Computed values

Cu2TlAlS4 [I-4] by PBEsol+D3(BJ) (remark: doubtful: the gap is so narrow that the bands may be crossed or inverted) → calculated band gap 0.12 eV
Ba4Pt8AsP3 [C222] by HSE06 → calculated band gap 0.00 eV
TiV2NbO8 [Pm, no. 6] by HSE06 → calculated band gap 0.00 eV
CaCo2SiP [I4mm, no. 107] by PBEsol → calculated band gap 0.00 eV
RaCd2P2(1 0 0) surface [I4/mmm, no. 139], 8.5 Å thick by sX-LDA (remark: doubtful: the gap is so narrow that the bands may be crossed or inverted) → calculated band gap 0.14 eV
BaAuNiSn2, slab model of the (100) surface, slab thickness of about 9 Å, indexed in the ordered cell, Sn atoms nearest the surface replaced with Ge by HSE06 → calculated band gap 0.00 eV
Sc2Co3In [P63/mmc, no. 194] by HSE06 (remark: doubtful: it relaxed to a cell whose proportions differ from the given one's by over 8%) → calculated band gap 0.00 eV
YLuCl5F [I4mm] by HSE06@PBE → calculated band gap 5.52 eV
CaBi2O6(11-20) surface [P-31m, no. 162], 8.3 Å thick by HISS → calculated band gap 3.05 eV
ZrV2Ga4(1 0 1) surface [I4/mmm, no. 139], 12.0 Å thick by HSE12s → calculated band gap 0.00 eV
Sc5SiS5 [C2/m, no. 12] by r2SCAN → calculated band gap 0.00 eV
rhombohedral nickel subselenide(10-10) surface [R32, no. 155], 5.1 Å thick by HSE06 → calculated band gap 0.00 eV
Mn2Co3Ge [P-3m1, no. 164] by PBEsol → calculated band gap 0.00 eV
AuBi2Sb [R-3m, no. 166] by r2SCAN+D4+SOC → calculated band gap 0.00 eV
dihafnium silicide(1 0 0) surface [I4/mcm, no. 140], 13.0 Å thick by HSE06 → calculated band gap 0.00 eV
BaAuSbSe3(0 1 0) surface [P21/m, no. 11], 6.1 Å thick by HISS+SOC → calculated band gap 1.74 eV